Computed values

We ran vdW-DF2 on Zr5Sn3 (P63/mcm) and found that its lattice constant a is 8.708 Å and its lattice constant c is 5.929 Å. Experiment gives Zr5Sn3 (P63/mcm) a = 8.46, c = 5.78 Å (D8_8 type, single crystal, X-ray diffraction).
We ran MS2 on orthorhombic strontium hydroxide (Pnma) and found that its lattice constant a is 9.831 Å, its lattice constant b is 3.931 Å and its lattice constant c is 6.051 Å.